Simulation summary

At the ωB97M-V//ωB97X-D3(BJ) level, the reaction of GeH₄ with CH₃CH₂OH to form GeH₃OCH₂CH₃ and H₂ in the gas phase shows a ratio of the Eckart tunneling-corrected to the uncorrected rate constant for the highest TS at 100 °C of 3.9, a ratio of the Eckart tunneling-corrected to the uncorrected rate constant for the highest TS at 200 °C of 2.1, a ratio of the Eckart tunneling-corrected to the uncorrected rate constant for the highest TS at 300 °C of 1.6 and a ratio of the Eckart tunneling-corrected to the uncorrected rate constant for the highest TS at 400 °C of 1.4.

At the ωB97M-V//ωB97X-D3(BJ) level, the gas-phase protolysis SiHClI2 + HCl → SiCl2I2 + H2 shows a ratio of the Eckart tunneling-corrected to the uncorrected rate constant for the highest TS at 100 °C of 1.9, a ratio of the Eckart tunneling-corrected to the uncorrected rate constant for the highest TS at 200 °C of 1.5, a ratio of the Eckart tunneling-corrected to the uncorrected rate constant for the highest TS at 300 °C of 1.3 and a ratio of the Eckart tunneling-corrected to the uncorrected rate constant for the highest TS at 400 °C of 1.2.

According to ωB97M-V//ωB97X-D3(BJ), the gas-phase ligand exchange Nb(CH3)3Cl2 + SiH3N(CH3)2 → Nb(N(CH3)2)(CH3)3Cl + SiH3Cl has a ratio of the Eckart tunneling-corrected to the uncorrected rate constant for the highest TS at 100 °C of 1, a ratio of the Eckart tunneling-corrected to the uncorrected rate constant for the highest TS at 200 °C of 1, a ratio of the Eckart tunneling-corrected to the uncorrected rate constant for the highest TS at 300 °C of 1 and a ratio of the Eckart tunneling-corrected to the uncorrected rate constant for the highest TS at 400 °C of 1.

At the ωB97M-V//ωB97X-D3(BJ) level, the gas-phase reaction Hf(CH3CH(CH3)O)4 + SiH3NHSiH3 → Hf(CH3CH(CH3)O)3(N(SiH3)2) + CH3CH(CH3)OH (second reactant: a molecular model of an imide bridge; surface modeled: silicon nitride) shows a ratio of the Eckart tunneling-corrected to the uncorrected rate constant for the highest TS at 100 °C of 1, a ratio of the Eckart tunneling-corrected to the uncorrected rate constant for the highest TS at 200 °C of 1, a ratio of the Eckart tunneling-corrected to the uncorrected rate constant for the highest TS at 300 °C of 1 and a ratio of the Eckart tunneling-corrected to the uncorrected rate constant for the highest TS at 400 °C of 1.

At the ωB97M-V//ωB97X-D3(BJ) level, the reaction of WH₂Br₃ with H₂ to form WH₃Br₂ and HBr in the gas phase shows a ratio of the Eckart tunneling-corrected to the uncorrected rate constant for the highest TS at 100 °C of 1.1, a ratio of the Eckart tunneling-corrected to the uncorrected rate constant for the highest TS at 200 °C of 1.1, a ratio of the Eckart tunneling-corrected to the uncorrected rate constant for the highest TS at 300 °C of 1.1 and a ratio of the Eckart tunneling-corrected to the uncorrected rate constant for the highest TS at 400 °C of 1.

At the ωB97M-V//ωB97X-D3(BJ) level, the gas-phase abstraction Si(CH3)3(N(CH3)2) + O → Si(CH3)3(N(CH2)(CH3)) + OH shows a ratio of the Eckart tunneling-corrected to the uncorrected rate constant for the highest TS at 100 °C of 1, a ratio of the Eckart tunneling-corrected to the uncorrected rate constant for the highest TS at 200 °C of 1, a ratio of the Eckart tunneling-corrected to the uncorrected rate constant for the highest TS at 300 °C of 1 and a ratio of the Eckart tunneling-corrected to the uncorrected rate constant for the highest TS at 400 °C of 1.

At the ωB97M-V//ωB97X-D3(BJ) level, the reaction of ReF₆ with CH₃OH to form Re(CH₃O)F₅ and HF in the gas phase shows a ratio of the Eckart tunneling-corrected to the uncorrected rate constant for the highest TS at 100 °C of 1.1, a ratio of the Eckart tunneling-corrected to the uncorrected rate constant for the highest TS at 200 °C of 1.1, a ratio of the Eckart tunneling-corrected to the uncorrected rate constant for the highest TS at 300 °C of 1 and a ratio of the Eckart tunneling-corrected to the uncorrected rate constant for the highest TS at 400 °C of 1.